r²SCAN run on orthorhombic La3Pd4Sb4 [Immm] finished: magnetic moment per atom = 0.00 μ_B/atom
vdW-DF-cx run on 1T-rhodium ditelluride finished: magnetic moment per atom = 0.00 μ_B/atom
r2SCAN+U run on pyrochlore yttrium dititanate finished: magnetic moment per atom = 0.00 μ_B/atom
r²SCAN run on cubic ordered Mg0.75Hg0.25S [P-43m] finished: magnetic moment per atom = 0.00 μ_B/atom
HSE06+D3 run on orthorhombic CsTaB2O6 [Pmn21] finished: magnetic moment per atom = 0.00 μ_B/atom
r²SCAN run on TiNiSi-type NbOsSi finished: magnetic moment per atom = 0.00 μ_B/atom
r²SCAN run on orthorhombic YCu4Si2 [Cmmm] finished: magnetic moment per atom = 0.00 μ_B/atom
r2SCAN+rVV10 run on hexagonal sodium peroxide [P-62m] finished: magnetic moment per atom = 0.00 μ_B/atom
r²SCAN run on rhombohedral yttrium oxide [R-3c] finished: magnetic moment per atom = 0.00 μ_B/atom
r²SCAN run on hexagonal Ti4SiN3 [P63/mmc] finished: magnetic moment per atom = 0.00 μ_B/atom
r2SCAN+rVV10 run on Cs2AgTaTe4 [Fddd] finished: magnetic moment per atom = 0.00 μ_B/atom
r2SCAN+rVV10 run on hexagonal MgIn2N2 [P63/mmc] finished: magnetic moment per atom = 0.00 μ_B/atom
r2SCAN+rVV10 run on Pd2HfIn [Fm-3m] finished: magnetic moment per atom = 0.00 μ_B/atom
r²SCAN run on rock-salt ScC [Fm-3m] finished: magnetic moment per atom = 0.00 μ_B/atom
r²SCAN run on Pu2Pt3 [Fdd2] finished: magnetic moment per atom = 2.06 μ_B/atom
r²SCAN run on tetragonal Lu15BiV16O64 [I-4m2] finished: magnetic moment per atom = 0.00 μ_B/atom